{"formula": "SO2/a-SiO2 with 4.1 surface OH groups per nm²", "case": "adsorbed as the whole molecule, 0.69 per square nanometre", "xc": "r2SCAN+rVV10", "remark": "this method missed its lab check; one small patch, and a learned potential made the glass; the surface is metastable, as it has a lower form; at best metastable, as a reacted form is lower in r2SCAN+rVV10", "adsorption energy (negative if bound) [eV]": -0.60}
{"formula": "amorphous InGaZnO4", "case": "In atom (bonded to 5 O; to 6 O without the defect; 2.50 Å from the defect) at an O vacancy holding two H (charge +2; as one H on metal and a hydroxyl; the missing O was bonded to 1 In, 1 Ga and 1 Zn; nearest metals Zn at 1.9 Å, Ga at 2.0 Å, In at 2.5 Å, Ga at 2.7 Å and Ga at 3.1 Å)", "xc": "r2SCAN meta-GGA", "remark": "not checked against measurements; a learned potential made the glass; without the cell's charged background, about 0.2 eV higher per unit of positive charge; with the core hole its sign may differ", "initial-state In 1s binding-energy shift (relative to its element's mean in the defect-free film) [eV]": 0.40, "initial-state In 1s binding-energy shift (relative to the same atom without the defect) [eV]": 0.36}
{"formula": "Cl substituting for Mo at the coincidence interface of tetragonal MoSi2(110) with Ti(0001)", "case": "1 solute per 0.71 nm², 4:9 surface unit cell match, twist angle 0.1°, Ti strain 2.8% and 2.5%", "xc": "r2SCAN meta-GGA", "remark": "not checked against measurements; an idealized interface, with no sites tried inside the Ti", "segregation energy from a substitutional site in bulk MoSi2 (negative if bound) (most stable site) [eV]": -4.59}
{"formula": "freestanding (101)-oriented tetragonal HfO2 (P42/nmc) thin film with a thickness of 5 cation layers", "case": "atomic oxygen chemisorbed as peroxide, 1 per side in each 45 Å² surface cell, axes of the 3.6 × 3.6 × 5.2 Å cell", "xc": "one-shot HSE06 on r2SCAN+rVV10 orbitals and geometries", "remark": "not checked against measurements", "surface energy (mean of both faces, relative to the crystal and free O2 at 0 K) [J/m²]": 1.2, "energy relative to the bulk monoclinic (P21/c) phase and free O2 at 0 K [meV per cation]": 488.4, "energy of the crystal that it was cut from relative to the bulk monoclinic (P21/c) phase [meV per cation]": 155.5, "energy change from the bare film (per O added as a peroxide, taking up O2, negative if favorable) [eV]": -0.027, "change in ionisation energy from the bare film (from the bulk band edge, mean of both faces) [eV]": 0.60}
{"formula": "Ru(0001) (clean surface)", "case": "reaction Ti(NMe2)4 → C8H23N4Ti* + H* (by C-H scission; Ti(NMe2)4 = tetrakis(dimethylamido)titanium), supercell area of 1.01 nm²", "xc": "r2SCAN+rVV10", "remark": "this method missed its lab check on barriers; crowded by its periodic images", "activation barrier (from the adsorbed state) [eV]": 0.39, "transition-state energy (relative to the separated reactants) [eV]": -3.35}
{"formula": "clean (110) surface of Mo", "case": "reaction TaCl5 → TaCl4* + Cl* (dissociative adsorption), surface supercell of 1.12 nm²", "xc": "r2SCAN+rVV10", "remark": "not checked against measurements", "adsorption energy before reaction (negative if bound) [eV]": -4.76, "reaction energy (from the separated reactants to the product, at the best site found) [eV]": -5.56}
{"formula": "fluorinated Y2O3(111) surface of the bixbyite phase at a F coverage of 3.1 nm⁻²", "case": "reaction YCl2* + F* → Y vacancy + YFCl2(g) at a top Y atom (originally bonded to 3 O and 3 F), cell area 1.94 nm²", "xc": "HSE06-D3(BJ)//r2SCAN+rVV10", "remark": "not checked against measurements; a state may be metastable", "desorption energy of the etch product [eV]": 8.76}
{"formula": "aqueous conversion of [CoF2(H2O)4]⁺ (octahedral, singlet) to [CoF2(H2O)4]⁺ (octahedral, quintet)", "xc": "LC-ωPBE-D3(BJ)/SMD//B3LYP-D4 with no outer waters", "remark": "not checked against measurements", "standard Gibbs energy change at 25 °C [kJ/mol]": -13.7}
{"formula": "Pca2_1 ZrO2 (001) slab in vacuum (6 cation layers)", "case": "polar axis c, with 2 × (OH⁻ added on the positive face and H⁺ added on the negative face) per 27 Å² cell, faces named by its polarization as cut", "xc": "r2SCAN+rVV10", "remark": "not checked against measurements; the film left that phase as it relaxed, and what it became depends on the search", "effective coordination number in cation layer 1 (counted from the polarization's positive face)": 6.2, "effective coordination number in cation layer 2 (counted from the polarization's positive face)": 6.6, "effective coordination number in cation layer 3 (counted from the polarization's positive face)": 6.7, "effective coordination number in cation layer 4 (counted from the polarization's positive face)": 6.7, "effective coordination number in cation layer 5 (counted from the polarization's positive face)": 6.6, "effective coordination number in cation layer 6 (counted from the polarization's positive face)": 6.1}
{"formula": "amorphous In-Ga-Zn oxide (In:Ga:Zn = 1:3:6)", "case": "Zn atom (bonded to 4 O; 3.28 Å from the defect) at interstitial H (charge -1; as H on metal; nearest metals Ga at 1.6 Å, Ga at 2.3 Å, Zn at 2.6 Å, Zn at 3.1 Å and Zn at 3.3 Å)", "xc": "LAK on r2SCAN geometries", "remark": "such values missed their lab check; a learned potential made the glass; usually not the lowest form at this charge", "quadrupole coupling C_Q of ⁶⁷Zn [MHz]": -11.8}
{"formula": "amorphous mixed oxide of indium, gallium and zinc in the atomic proportions 2:1:2", "case": "In atom (bonded to 4 O; to 5 O without the defect; 2.49 Å from the defect) at an O vacancy holding two H (charge +2; as one H on metal and a hydroxyl; the missing O was bonded to 3 In and 1 Ga; nearest metals Ga at 1.8 Å, In at 2.3 Å, In at 2.5 Å, In at 2.5 Å and Ga at 3.6 Å)", "xc": "HSE06 on r2SCAN geometries", "remark": "such values missed their lab check, which had only other elements; a learned potential made the glass; the sign means little, as η is near 1", "quadrupole coupling C_Q of ¹¹⁵In [MHz]": -267}
{"formula": "dimerized Si(100)-(2×1) with one terminal Si-Cl bond per dimer atom", "case": "etch step (*Si)2(*SiCl)CCl + HCl(g) → (*Si)(*SiCl)CHCl + *SiCl (HCl breaking the C-Si back bond; C in place of the reacting Si atom), in-plane cell area of 1.18 nm²", "xc": "transition-state theory on rev-vdW-DF2//r2SCAN+rVV10", "remark": "r2SCAN+rVV10 missed its lab check on barriers; a higher saddle may lie on the way", "log10 of the rate of crossing the barrier in s⁻¹ (from the gas at 1 Torr, per free site, 25 °C)": -24.4, "log10 of the rate of crossing the barrier in s⁻¹ (from the gas at 1 Torr, per free site, 250 °C)": -12.8, "log10 of the rate of crossing the barrier in s⁻¹ (from the gas at 1 Torr, per free site, 600 °C)": -6.5, "log10 of the rate constant of crossing the barrier in s⁻¹ (from the adsorbed state, 25 °C)": -18.2, "log10 of the rate constant of crossing the barrier in s⁻¹ (from the adsorbed state, 250 °C)": -5.8}